DFT results

crystal; symmetry; case; method; remark; result; lab value
Hf3Se5Te; R3; -; PET-OMat-S+D3(BJ) (machine-learned potential); -; bulk modulus 33 GPa; -
V2CO; P4/mmm; -; r²SCAN; "not the ground state; doubtful"; volume 9.4 Å³ per atom; -
CsRbV2N4; F-43m; -; PBEsol+SOC; -; electron effective mass 0.21 electron masses; -
calcium fluoride; P42/mnm; -; HSE06+BSE; -; "binding energy of the lowest direct exciton 1.690 eV; energy of the lowest bright exciton 7.600 eV; refractive index at 589 nm with excitons 1.516"; CaF2 (Fm-3m): exciton binding energy = 1 eV (single crystal, from exciton peak to conduction band bottom, spectra accuracy about 0.6 eV, X-ray emission/quantum yield spectra), refractive index = 1.43 (mean index)
V4Hf2CN5; P3m1; -; PET-MAD-S 1.6 (machine-learned potential); -; volume 9.7 Å³ per atom; -
ScInN2; R-3m; at 5 GPa; PBEsol; -; "lowest optical phonon at the zone centre (negative if imaginary) 144.1 cm⁻¹; mean lattice thermal conductivity at 300 K 15.97 W/(m K); lattice thermal conductivity across the c axis at 300 K 16.67 W/(m K); lattice thermal conductivity along the c axis at 300 K 14.57 W/(m K); mean lattice thermal conductivity at 300 K with a single isotope of each element 15.99 W/(m K)"; -
ScInGa2N4; P3m1; -; PBEsol; without LO-TO splitting; highest zone-center phonon 677 cm⁻¹; -
SnKAs; R3m; -; MACE-MPA-0 (machine-learned potential); -; bulk modulus 26 GPa; -
AlLuB2O6; R-3; -; PBEsol; -; "long-wavelength refractive index (mean over directions) 1.852; birefringence (extraordinary less ordinary index) -0.085"; -
ordered AgIn1.5Al1.5; R32; -; PBEsol; without LO-TO splitting; highest zone-center phonon 311 cm⁻¹; -
wurtzite beryllium selenide; P63mc; -; r²SCAN+D3(BJ); -; volume 17.0 Å³ per atom; -
In5NP4; I-4; -; PET-OMAD-S (machine-learned potential); -; bulk modulus 74 GPa; -
Ag3Cu; P-6m2; -; HSE06; doubtful; mean Fermi velocity 14.31 10⁵ m/s; -
VCu3Zn2; P4/mmm; -; HISS; -; calculated band gap 0.00 eV; -
CoTi5; Cmmm; -; PBEsol; -; "density of states within about 0.2 eV of the Fermi level 1.348 states/eV per atom; shear modulus (Hill average) 45.31 GPa; Young's modulus (Hill average) 122.0 GPa; Poisson's ratio (Hill average) 0.346; longitudinal speed of sound in a polycrystal 5.941 km/s; transverse speed of sound in a polycrystal 2.884 km/s"; -
ordered Hg0.75Zn0.25S0.25Te0.75; R3m; -; r²SCAN; -; formation energy -0.29 eV per atom; -
ordered In0.5Ga0.5Sb; P-4m2; 4 + 4 superlattice; HSE06; -; calculated band gap 0.37 eV; In0.5Ga0.5Sb (alloy, F-43m): band gap = 0.43 eV
Bi2GaScS6; Pm; -; WC; -; electron effective mass 0.44 electron masses; -
Cu2ScLa; P4/mmm; -; WC; -; "resistivity times mean free path, ρλ (in the basal plane) 8.870 10⁻¹⁶ Ω m²; resistivity times mean free path, ρλ (along c) 12.69 10⁻¹⁶ Ω m²"; -
GaAlNP; P1; +2.25% uniaxial strain along [100], other dimensions held; mBJ; doubtful: the gap is so narrow that the bands may be crossed or inverted; calculated smallest direct gap 0.045 eV; -
CdSiF6; R-3; +2% biaxial strain in the (10-10) plane, other dimensions held; r²SCAN; without LO-TO splitting; highest zone-center phonon 706 cm⁻¹; -
HgCaBr2; R-3m; -; HSE06; -; calculated band gap 3.94 eV; -
Bi2CdSrCs2; P-4m2; -; HSE06; -; electron effective mass 0.10 electron masses; -
Pd2NiPt6Co3; P-1; -; PBEsol; -; "density 16.36 g/cm³; mean distance to the nearest neighbour 2.638 Å; lattice constant a 5.360 Å; lattice constant b 5.386 Å; lattice constant c 5.985 Å; mean distance from Ni to its 12 nearest neighbours 2.663 Å"; -